We ran LAK on r²SCAN geometries on an In atom (bonded to 5 O; 3.21 Å from the defect) at an O vacancy holding one H (charge -1; as H on metal; the missing O was bonded to 2 In and 1 Ga; nearest metals Ga at 1.9 Å, In at 2.1 Å, In at 2.3 Å, In at 3.2 Å and Ga at 3.3 Å) in amorphous InGaO_x (In/Ga = 2/1) (remark: such values missed their lab check, which had only other elements; a learned potential made the glass; metals trap two of the electrons, and in HSE06 such forms are almost never as stable as charge +1) and found that its nuclear quadrupole interaction constant C_Q(¹¹⁵In) is -165 MHz.

We ran r²SCAN+rVV10 on an MFM capacitor at 0 V (ferroelectric: Pca21 Hf0.5Zr0.5O2 (111), both electrodes: Pt (111)) (6 cation planes thick, ordered alloy, fcc Pt strained to fit the film, abrupt single-domain model, polarization counted from cubic fluorite, polarized from bottom to top, with one O vacancy just above cation plane 1 from the bottom (by its place in the cubic fluorite), on a site that is threefold in the bulk, one per 45 Å², neutral cell, planes counted from the interface that the polarization points away from) (remark: not checked against measurements; an electrode reconstructed; the vacancy moved to another sort of site, and these values are for that one) and found that its out-of-plane polar cation–anion displacement δz in cation plane 1 is 0.09 Å, its out-of-plane polar cation–anion displacement δz in cation plane 2 is 0.17 Å, its out-of-plane polar cation–anion displacement δz in cation plane 3 is 0.18 Å, its out-of-plane polar cation–anion displacement δz in cation plane 4 is 0.18 Å, its out-of-plane polar cation–anion displacement δz in cation plane 5 is 0.18 Å and its out-of-plane polar cation–anion displacement δz in cation plane 6 is 0.24 Å.

We ran harmonic transition-state theory on optB88-vdW//rev-vdW-DF2 on the surface step NH3* + I* → NH2* + HI* on the Co/Si-terminated (110) face of CoSi2 (remark: the same calculation in rev-vdW-DF2 missed its lab check on barriers) and found that its log₁₀(k1/s⁻¹), forward step, per site with θ = 1 for each adsorbed reactant, T = 200 °C is -0.7, its log₁₀(k1/s⁻¹), forward step, per site with θ = 1 for each adsorbed reactant, T = 300 °C is 1.5, its log₁₀(k1/s⁻¹), forward step, per site with θ = 1 for each adsorbed reactant, T = 400 °C is 3.1 and its log₁₀(k_−1/s⁻¹), reverse step, per site with θ = 1 for each reacting adsorbate, T = 300 °C is 8.7.

When a Re adatom on Ni(111) is calculated with transition-state theory on RPBE (remark: the same calculation in r2SCAN+rVV10 missed its lab check on barriers; functionals disagree on its spin; only a scale, as the barrier is under 3 kT), the single-path hopping rate in the most favourable direction at 100 °C is 1.7e+11 s⁻¹, the single-path hopping rate in the most favourable direction at 250 °C is 3.3e+11 s⁻¹ and the single-path hopping rate in the most favourable direction at 400 °C is 4.9e+11 s⁻¹.

We ran r²SCAN with semicore states on an In atom (bonded to 5 O at 2.07 to 2.25 Å) (the higher in coupling of 2 such) in amorphous In-Ga oxide (In:Ga = 1:1) (defect-free, quenched sample 8) (remark: such values missed their lab check, which had only other elements; a learned potential made the glass) and found that its nuclear quadrupole interaction constant C_Q(¹¹⁵In) is 333 MHz.

When a P atom (bonded to 3 O and C) of intact adsorbed BuPO3H2 on non-crystalline SiO2 carrying 4.1 fluorine atoms per nm² of surface (coverage 0.69 × 10¹⁴ cm⁻²) is calculated with r²SCAN+rVV10 (remark: one small patch, and a learned potential made the glass; the surface is metastable, as it has a lower form), the length of the shortest phosphorus–oxygen bond is 1.52 Å, the longest P-O bond distance is 1.56 Å, the bond length d(P-C) is 1.78 Å and the height above the topmost non-hydrogen atom of the adsorbate-free surface is -1.5 Å.

We ran RPBE//rev-vdW-DF2 on the reaction TiCpCl3* → Ti(cyclo[CCHCHCHCH])Cl3* + H* on Al-terminated Al3Ti(110) precovered with 5.0 C2H5 per nm² (1.4 nm² of surface per periodic cell) (remark: the layer rearranges into a higher form than its reference, and a lower one may exist; it binds differently on the clean surface) and found that its transition-state destabilization relative to the clean surface, both energies referenced to the gas (positive = less stable) is 2.69 eV.

We ran r²SCAN on HSE06 geometries on Tc replacing Hf in monoclinic HfO2 (charge +1, spin 1, about C1 symmetry, nucleus: O with 1 Tc at 2.06 Å and 3 Hf at 2.17 to 2.28 Å, 2.06 Å from the atom with the most spin) and found that its ¹⁷O quadrupole coupling constant is -4.10 MHz and its atomic spin population (Voronoi partitioning) is 0.043 electrons.

We ran HSE06 on r²SCAN geometries on an O atom (neighbours Ga at 1.89 Å (which has 3 O), Ga at 1.98 Å (5 O), Ga at 2.06 Å (5 O); 3.02 Å from the defect) at an O vacancy (charge 0; the missing O was bonded to 3 Ga and 1 Zn; nearest metals Ga at 1.4 Å, Ga at 1.8 Å, Zn at 2.6 Å, Ga at 2.8 Å and Ga at 3.5 Å) in amorphous Ga-Zn oxide (Ga:Zn = 5:1) (remark: such values missed their lab check; a learned potential made the glass; includes a lasting rearrangement of the glass; the sign means little, as η is near 1) and found that its oxygen-17 quadrupolar coupling C_Q is -4.03 MHz and its quadrupole asymmetry parameter η is 1.

When a metal with a share of the trapped electrons at an O vacancy (charge 0) in amorphous In-Ga-Zn-O (In:Ga:Zn = 2:1:2) is calculated with LAK on r²SCAN geometries (remark: such values missed their lab check, which had only other elements; a learned potential made the glass; some sites may ionize in a larger cell), the mean absolute ¹¹⁵In NQCC (C_Q) for the 5 sites with 5 O in the first coordination shell is 153 MHz.

When a Ga atom (neighbours O at 1.81, 1.85 and 1.87 Å; nearest metal Zn at 2.67 Å; 1.96 Å from the defect) with the most spin in its sphere at an O vacancy (charge +1; the missing O was bonded to 2 In, 1 Ga and 1 Zn; nearest metals Zn at 1.9 Å, Ga at 2.0 Å, In at 2.5 Å, In at 2.7 Å and Ga at 3.2 Å) in amorphous In-Ga-Zn-O (In:Ga:Zn = 4:1:1) is calculated with LAK on r²SCAN geometries (remark: not checked against measurements; a learned potential made the glass; the structure isn't a minimum in HSE06; the isotropic part lacks core polarization; this form is never the stable one in HSE06), the isotropic hyperfine coupling a_iso of gallium-69 is 1203 MHz, the gallium-69 principal hyperfine value of least magnitude is 1130 MHz, the ⁶⁹Ga HFC tensor principal value of intermediate magnitude is 1132 MHz and the ⁶⁹Ga hyperfine principal value (largest in magnitude) is 1347 MHz.

We ran harmonic transition-state theory on r²SCAN+rVV10//rev-vdW-DF2 on CH3CH2I* → C2H5* + I* on Mo(110) already carrying 10.7 × 10¹⁴ CO/cm² (1.12 nm² of surface per periodic cell) (remark: the same calculation in rev-vdW-DF2 missed its lab check on clean surfaces' barriers) and found that its log10 k_fwd (s⁻¹) at 200 °C is 2.2, its log10 k_fwd (s⁻¹) at 300 °C is 4.2, its log10 k_fwd (s⁻¹) at 400 °C is 5.5, its log₁₀(k_−1/s⁻¹), reverse step, per site with θ = 1 for each reacting adsorbate, T = 300 °C is -7.8 and its log10 of the reactive sticking coefficient at 300 °C, neglecting site blocking by the layer is -7.6.

When AlH(CH3)(ads) on (Al,Rh)-terminated RhAl(110) with F preadsorbed at 11.9 nm⁻² (1.01 nm² of surface per periodic cell) is calculated with rev-vdW-DF2 (remark: the surface itself rearranges; an adsorbed state may be short-lived; the layer has a lower arrangement that the search missed; may include a further rebuilding of the surface), the Bader net charge Q_ads is 1.34 e, the ΔWF on adsorption is -0.56 eV and the highest harmonic wavenumber of the adsorbate is 3038 1/cm.

When P replacing Al in MgAl2O4 spinel [#227] is calculated with r²SCAN with HSE06 band edges, the ZPL position for hole capture by a center of charge 0 is 4.15 eV, the reorganisation energy λ for hole capture by a centre of charge 0 is 1.73 eV, the ⟨ħω⟩ (h⁺ capture, initial q = 0) is 67 meV, the lower bound on the HR factor for hole capture at charge 0 is 26.0, the classical activation energy for non-radiative capture of a hole by the defect with charge 0 is 0.85 eV and the full width at half maximum of the emission band at room temperature for hole capture at charge 0 is 0.86 eV.

We ran r²SCAN on HSE06 geometries on Be replacing Si adjacent to Cl replacing C in 4H-SiC (4H polytype, charge 0, spin 1/2, on the hexagonal site of C and the quasi-cubic site of Si, about C1 symmetry, nucleus: C with 4 Si at 1.86 to 1.90 Å, 4.38 Å from the atom with the most spin) and found that its atomic spin population (Voronoi partitioning) is 0.013 electrons.

We ran DD-PBE0 on a substitutional nitrogen impurity (N_O) in amorphous In-Ga-Zn-O of composition In:Ga:Zn = 3:1:1 (EF at CBM, vs. ½N2 and ½O2, original O-site coordination: 1 Zn (1.92 Å) + 2 In (2.06, 2.08 Å)) (remark: a learned potential made the glass; not checked against measurements, and a related check on crystals missed; one site in one model; includes a lasting rearrangement of the glass) and found that its energy of formation for charge state +1 is 5.23 eV.

When COOH adsorbed on the Si/Ti-terminated Ti5Si3(0001) surface is calculated with r²SCAN+rVV10//rev-vdW-DF2 (remark: the same calculation in rev-vdW-DF2 missed its lab check; run without spin, with rev-vdW-DF2's change with spin added; the program warned about an electronic state), the energy of formation from H2O(g), CH4(g) and H2(g) is 0.18 eV.

We ran optB88-vdW//rev-vdW-DF2 on CHC(C)CC(ads) → CCCC(ads) + CH(ads) on mixed-terminated (Al/Ru) RuAl(110) (remark: the same calculation in rev-vdW-DF2 missed its lab check) and found that its activation energy (Ea) relative to the adsorbed reactant state is 0.37 eV.

When CH3Cl(ads) → CH3(ads) + Cl(ads) on the Rh(100) surface is calculated with optB88-vdW//rev-vdW-DF2 (remark: not checked against measurements), the ΔrE for separately adsorbed species is -1.41 eV.

When a vacuum-separated Hf0.5Zr0.5O2 (112) slab containing 8 cation planes and constructed from the tetragonal structure (space group P42/nmc) (-1.5% equibiaxial strain, adsorbate-free, plane-by-plane Hf/Zr alternation, hkl relative to a 3.6 × 3.6 × 5.2 Å cell) is calculated with r²SCAN on r²SCAN+rVV10 geometries (remark: not checked against measurements), the absolute difference in E_vac between the top and bottom surfaces is 0.01 eV.

We ran ωB97M-V/SMD//B3LYP-D4 on the water-only wet etch step on an oxidized Sn nitride surface (cluster Sn(OH)3-NHSn(OH)3, Sn-N bond hydrolyzed) (hydrolysis in pure water, 3 additional explicit water molecules) (remark: this method missed its lab check; the metal has fewer neighbors than in many solids, so may react far more easily than its film; the metal may hold too few waters; ωB97M-V's barriers on metals are below measured ones; forms with a further bridge, which can be much lower, were left out) and found that its ΔE‡_elec(gas) contribution to ΔG‡ (25 °C) is 45.9 kJ mol⁻¹, its continuum solvation contribution to ΔG‡ at 25 °C is 15.8 kJ mol⁻¹, its zero-point component ΔE_ZPE of the Gibbs activation energy at 25 °C is 3.3 kJ mol⁻¹, its ΔH_therm contribution to ΔG‡(25 °C) is -4.0 kJ mol⁻¹ and its ΔG‡ − ΔH‡ at 25 °C (entropic term, −TΔS‡) is 8.3 kJ mol⁻¹.

When hcp Ru (11-23)[1-100] symmetric tilt grain boundary containing Mg (one segregated atom for every 0.83 nm² of boundary) is calculated with r2SCAN (remark: this method missed its lab check), the segregation energy at the most stable site, relative to a substitutional site in bulk Ru (negative = favorable segregation) is -1.29 eV.

We ran HSE06 on r²SCAN geometries on an extra Ni atom in amorphous SiO2 of low density (charge +1, mean over cells) (remark: not checked against measurements; the glass is a bond-switching model) and found that its Em (10 Å, from lowest-energy site) is 0.85 eV.

We ran r²SCAN ΔSCF on r²SCAN+rVV10 geometries on a C atom (bonded to H and 2 C; one of 5 alike) of intact adsorbed phenol on bare NiAl(110) surface (coverage 1.08 × 10¹⁴ cm⁻²) (remark: not checked against measurements) and found that its core-level C 1s binding-energy shift (relative to C bonded to H and 2 C in gaseous phenol, a mean over 5 such atoms, after adding the adsorbate-free surface's work function) is -0.76 eV, its initial-state part of the C 1s shift (relative to C bonded to H and 2 C in gaseous phenol, a mean over 5 such atoms, after adding the adsorbate-free surface's work function) is 1.25 eV and its final-state (screening) part of the C 1s shift (relative to C bonded to H and 2 C in gaseous phenol, a mean over 5 such atoms, after adding the adsorbate-free surface's work function) is -2.01 eV.

When the dissociation of adsorbed H2O into adsorbed OH and H on the Ir(111) surface precovered with 1.9 MeCp ligands per nm² (1.61 nm² of surface per periodic cell) is calculated with harmonic transition-state theory on r²SCAN+rVV10//rev-vdW-DF2 (remark: the same calculation in rev-vdW-DF2 missed its lab check on clean surfaces' barriers), the log10 k_fwd (s⁻¹) at 200 °C is 5.5, the log10 k_fwd (s⁻¹) at 300 °C is 6.4, the log10 k_fwd (s⁻¹) at 400 °C is 7.1 and the log₁₀(k_−1/s⁻¹), reverse step, per site with θ = 1 for each reacting adsorbate, T = 300 °C is 7.1.

When N on O's site next to interstitial H in β-Ga2O3 [C2/m] (on the O site with 3 Ga neighbours at a mean 1.91 Å, net spin 1 μB at charge +3 and 0 μB at charge +2, in a metastable form at charge +2) is calculated with DD-r²SCAN (remark: the pair isn't bound at some charges; such values missed their lab check), the relaxation energy in charge state +3, from the equilibrium geometry of charge state +2 is 1.94 eV, the Huang–Rhys S of the final charge state +3 after a vertical transition at the geometry of charge state +2 is 58, the accepting-mode phonon energy ħΩ for charge state +3, along the +3/+2 configuration coordinate is 30 meV, the relaxation energy in charge state +2, from the equilibrium geometry of charge state +3 is 1.56 eV, the Huang–Rhys S of the final charge state +2 after a vertical transition at the geometry of charge state +3 is 52 and the accepting-mode phonon energy ħΩ for charge state +2, along the +3/+2 configuration coordinate is 26 meV.

When an O atom (bonded to 1 In and 3 Zn; 3.10 Å from the defect) at an O vacancy (charge 0; the missing O was bonded to 1 In and 2 Zn; nearest metals In at 1.3 Å, Zn at 1.7 Å, Zn at 2.7 Å, Zn at 2.8 Å and Zn at 3.2 Å) in amorphous In-Ga-Zn-O (In:Ga:Zn = 5:1:6) is calculated with r2SCAN (remark: not checked against measurements; a learned potential made the glass; includes a lasting rearrangement of the glass; with the core hole its sign may differ), the ΔEB(O 1s, initial state) with respect to the pristine-film O average is -0.18 eV and the initial-state O 1s core-level shift (CLS) from the same atom's binding energy in the pristine structure is 0.04 eV.

We ran harmonic transition-state theory on RPBE//rev-vdW-DF2 on the reaction SiH3N(CH3)2* → N(CH3)2* + SiH3* on Ni/Si-terminated NiSi(111) precovered with 1.9 dmap per nm² (1.54 nm² cell, dmap: 1-dimethylamino-2-propoxide) (remark: an adsorbed state may be short-lived; the layer has a lower arrangement that the search missed; may be too fast, as any rise to the separated fragments isn't counted) and found that its log10 k_fwd (s⁻¹) at 200 °C is 7.0, its log10 k_fwd (s⁻¹) at 300 °C is 8.0 and its log10 k_fwd (s⁻¹) at 400 °C is 8.8.

We ran r2SCAN on iron at the Σ5 (310)[001] symmetric tilt grain boundary in fcc copper (one segregated atom for every 0.81 nm² of boundary) (remark: not checked against measurements) and found that its FS segregation energy with the solute in its most stable site on either fracture surface, substitutional site in bulk Cu as zero (negative = bound) is -0.09 eV.

When the reaction of HfH2I2 with H2 to form HfH3I and HI in the gas phase is calculated with collision-limit rate theory on ωB97M-V//ωB97X-D3(BJ) (remark: this method missed its lab check on rates; no saddle was found, and the real rate may be far lower), the log10 rate constant (upper bound, cm3 molecule-1 s-1, 100 °C, high-P limit) is -34.1, the log10 rate constant (upper bound, cm3 molecule-1 s-1, 200 °C, high-P limit) is -28.6, the log10 rate constant (upper bound, cm3 molecule-1 s-1, 300 °C, high-P limit) is -25.0 and the log10 rate constant (upper bound, cm3 molecule-1 s-1, 400 °C, high-P limit) is -22.5.

We ran HSE06 on Au replacing Al in AlN (charge 0, spin 1, about C1 symmetry, nucleus: N with 3 Al at 1.83 to 1.88 Å and 1 Au at 2.12 Å, 2.12 Å from the atom with the most spin) and found that its isotropic ¹⁴N hfcc is 4.19 MHz, its ¹⁴N dipolar HFCC A_dip (A∥ = A_iso + 2A_dip) is 4.47 MHz, its quadrupolar coupling constant CQ for nitrogen-14 is 2.63 MHz, its η is 0.18, its atomic spin population (Voronoi partitioning) is 0.207 electrons and its l = 0 projected spin population in the atom's PAW sphere is 0.006 electrons.

When Li replacing Ga adjacent to O replacing N in GaN (charge 0, spin 1/2, about Cs symmetry, nucleus: N with 4 Ga at 1.95 Å, 3.0 Å from the atom with the most spin) is calculated with HSE06, the spin-up minus spin-down p occupation in the atom's PAW sphere is 0.034 electrons.